Simulation summary

According to DFT (PBEsol), Ga5AlSb4As2 in P3m1, No. 156 has a bulk modulus of 53 GPa.

According to PET-OMat-S (machine-learned potential), KLiTe (potassium lithium telluride) in Pnma, No. 62 has a bulk modulus of 19 GPa.

According to DFT (PBEsol), Cd2ZrO4 (cadmium zirconium oxide) in Imma, No. 74 has a bulk modulus of 133 GPa.

At the PET-OMat-S (machine-learned potential) level, intermetallic NiAlSn in F-43m, No. 216 shows a bulk modulus of 102 GPa.

According to PET-OMAD-S (machine-learned potential), intermetallic SrPt2ZnMg in I-4m2, No. 119 has a bulk modulus of 86 GPa.

According to PET-OMat-S (machine-learned potential), BaSrZnAs2 (barium strontium zinc arsenide) in Cmc2_1, No. 36 has a bulk modulus of 38 GPa.

According to HSE06 hybrid DFT, Sb2AlP2As in P-3m1, No. 164 has a bulk modulus of 89 GPa.

According to DFT (PBEsol), intermetallic VMoIrCu in Pmmm, No. 47 has a bulk modulus of 265 GPa.